Calculated properties

DFT-r2SCAN run on SiWCN (P3m1) finished: crystallographic density D_x = 9.098 g cm⁻³, average nearest-neighbor distance ⟨d_NN⟩ = 1.873 Å, cell length a = 2.910 Å, cell parameter along the c axis = 5.922 Å, average Si-site bond length (4 nearest neighbors) = 1.800 Å
DFT-r2SCAN run on ordered Al0.5In0.5P0.25As0.25Sb0.5 (Cm) finished: crystallographic density D_x = 4.689 g cm⁻³, average nearest-neighbor distance ⟨d_NN⟩ = 2.543 Å, cell length a = 14.29 Å, lattice constant b = 4.279 Å, cell parameter along the c axis = 7.443 Å, conventional-cell β = 99.91 deg
DFT-r2SCAN run on SiTe2 (Fd-3m) finished: crystallographic density D_x = 5.697 g cm⁻³, average nearest-neighbor distance ⟨d_NN⟩ = 2.733 Å, cell length a = 10.97 Å, average Si-site bond length (6 nearest neighbors) = 2.733 Å; vs experiment: SiTe2 (CdI2 type, P-3m1): density = 4.39 g/cm³ (pycnometry)
DFT-PBEsol run on TiPbO3 (Imma) finished: crystallographic density D_x = 8.364 g cm⁻³, average nearest-neighbor distance ⟨d_NN⟩ = 2.097 Å, cell length a = 5.540 Å, lattice constant b = 7.824 Å, cell parameter along the c axis = 5.553 Å, average Pb-site bond length (8 nearest neighbors) = 2.723 Å; vs experiment: TiPbO3 (P4mm): density = 7.96 g/cm³
DFT-r2SCAN run on NaZnSb (F-43m) finished: crystallographic density D_x = 4.715 g cm⁻³, average nearest-neighbor distance ⟨d_NN⟩ = 2.886 Å, cell length a = 6.665 Å, average Zn-site bond length (4 nearest neighbors) = 2.886 Å
DFT-r2SCAN run on Cu2HgIn2SeS4 (Cm) finished: crystallographic density D_x = 5.567 g cm⁻³, average nearest-neighbor distance ⟨d_NN⟩ = 2.371 Å, cell length a = 20.86 Å, lattice constant b = 4.009 Å, cell parameter along the c axis = 5.657 Å, conventional-cell β = 105.5 deg
DFT-r2SCAN run on BN (R3m) finished: crystallographic density D_x = 3.501 g cm⁻³, average nearest-neighbor distance ⟨d_NN⟩ = 1.562 Å, cell length a = 2.549 Å, cell parameter along the c axis = 31.38 Å, average B-site bond length (4 nearest neighbors) = 1.564 Å; vs experiment: BN (cubic, F-43m): density = 3.5 g/cm³ (298 K)
DFT-r2SCAN run on CoBa2SbO6 (Fm-3m) (remark: not the ground state) finished: crystallographic density D_x = 6.917 g cm⁻³, average nearest-neighbor distance ⟨d_NN⟩ = 2.177 Å, cell length a = 8.090 Å, average Co-site bond length (6 nearest neighbors) = 2.045 Å
DFT-r2SCAN run on AuSr2P (Fm-3m) (remark: doubtful: two programs disagree under PBEsol) finished: crystallographic density D_x = 6.302 g cm⁻³
DFT-PBEsol run on InNaGeO4 (I-4) finished: crystallographic density D_x = 4.031 g cm⁻³, average nearest-neighbor distance ⟨d_NN⟩ = 1.886 Å, cell length a = 5.377 Å, cell parameter along the c axis = 7.820 Å, average Na-site bond length (4 nearest neighbors) = 2.331 Å
DFT-r2SCAN run on ordered TiAuIn1.5Ga0.5 (Fmmm) finished: crystallographic density D_x = 10.21 g cm⁻³, average nearest-neighbor distance ⟨d_NN⟩ = 2.923 Å, cell length a = 8.103 Å, lattice constant b = 8.427 Å, cell parameter along the c axis = 8.614 Å, mean nearest-neighbour (NN) distance of indium for a coordination number of 12 = 2.964 Å
DFT-r2SCAN run on ordered NaBr0.75I0.25 (I-42m) finished: crystallographic density D_x = 2.565 g cm⁻³, average nearest-neighbor distance ⟨d_NN⟩ = 2.860 Å, cell length a = 6.719 Å, cell parameter along the c axis = 13.15 Å, mean nearest-neighbour (NN) distance of sodium for a coordination number of 4 = 2.892 Å
DFT-r2SCAN run on Pd5Ni (P-62m) (remark: doubtful: two programs disagree under PBEsol) finished: crystallographic density D_x = 11.31 g cm⁻³, average nearest-neighbor distance ⟨d_NN⟩ = 2.697 Å, cell length a = 4.698 Å, average Ni-site bond length (12 nearest neighbors) = 2.729 Å
DFT-r2SCAN run on Ag2Rh3Sb (P-3m1) finished: crystallographic density D_x = 11.32 g cm⁻³, average nearest-neighbor distance ⟨d_NN⟩ = 2.694 Å, cell length a = 4.469 Å, cell parameter along the c axis = 5.478 Å, average Ag-site bond length (14 nearest neighbors) = 2.916 Å
DFT-PBEsol run on Cr2Pt (Fd-3m) finished: crystallographic density D_x = 13.39 g cm⁻³, average nearest-neighbor distance ⟨d_NN⟩ = 2.494 Å, cell length a = 6.669 Å, average Pt-site bond length (16 nearest neighbors) = 2.796 Å
DFT-r2SCAN run on NiAs-type VS (P63/mmc) finished: crystallographic density D_x = 5.207 g cm⁻³, average nearest-neighbor distance ⟨d_NN⟩ = 2.379 Å, cell length a = 3.176 Å, cell parameter along the c axis = 6.062 Å, average V-site bond length (6 nearest neighbors) = 2.379 Å; vs experiment: density = 4.89 g/cm³ (hexagonal, theoretical density), a = 3.36, c = 5.81 Å (NiAs type, composition may deviate from nominal)